formula  symmetry  system  method  work function [eV]
Hf2N  I41/amd  (100) surface  r2SCAN  3.27
tetragonal Ru2VY  P4/mmm  (001) surface plane  r2SCAN  2.31
rhombohedral Mg3Ge2Se2  R-3m  (01-18) surface plane  r2SCAN+rVV10  3.29
orthorhombic GeTa4Te4  Ibam  (010) surface plane  r2SCAN+rVV10  4.80
hexagonal Cu4LaSr  P6/mmm  (11-24) surface plane  r2SCAN  2.89
TaAl2Si  I4/mmm  (111) surface  r2SCAN  4.33
orthorhombic Ga8Ho3  Immm  (107) surface plane  r2SCAN  4.19
trigonal Mn3KSb4  P-3m1  (01-12) surface plane  r2SCAN  3.85
monoclinic Bi4RhNi  P2/m  (10-1) surface plane, without spin polarization  r2SCAN+rVV10  4.13
LaCu3  Immm  (010) surface  r2SCAN+rVV10  2.39
YNi2Si2  I4/mmm  (103) surface, no spin  r2SCAN  4.13
orthorhombic Hf8N  Pnnm  (010) surface plane  r2SCAN  3.63
hexagonal Ga3Cs3C16  P6/mmm  (0001) surface plane  r2SCAN+rVV10  2.12
orthorhombic InZr3  Pmma  (001) surface plane  r2SCAN  3.68
CoPt2  I4/mmm  (101) surface  r2SCAN  4.86
V6GeSi  Pm-3  (211) surface  r2SCAN  3.99
tetragonal InAu5Cu2  I4/mmm  (001) surface plane  r2SCAN  4.69
hexagonal La3Ca2Ge3  P63/mcm  (10-12) surface plane  r2SCAN  3.07
hexagonal NdSiC6  P6/mmm  (0001) surface plane  r2SCAN+D4  3.24
tetragonal Au2Mo3Si6  I4/mmm  (001) surface plane  r2SCAN  4.91
full-Heusler AlTaRu2  -  (331) surface plane  r2SCAN  4.45
CsCl-type InNi  -  (211) surface plane, without spin polarization  r2SCAN  4.48
tetragonal Al4NiSc2Ge2  I4/mmm  (001) surface plane, without spin polarization  r2SCAN  3.24
YCo2P2  I4/mmm  (102) surface  r2SCAN  4.06
rhombohedral Ru4WZrSc2  R-3m  (01-12) surface plane  LDA  3.61
Nb2C  P-3m1  (01-11) surface  r2SCAN+rVV10  4.42
hexagonal CuScSb  P63mc  (10-10) surface plane  PBEsol  3.53
trigonal Ra2As  P-3m1  (0001) surface plane  r2SCAN+rVV10  2.74
cubic Pt3Th  Pm-3m  (221) surface plane  r2SCAN  3.82
rhombohedral tantalum hemicarbide (Ta2C)  R-3m  (0001) surface plane  r2SCAN  5.01
LaO  P-3m1  (0001) surface  r2SCAN+rVV10  3.53
orthorhombic IrMoB  Pnma  (210) surface plane  r2SCAN  4.95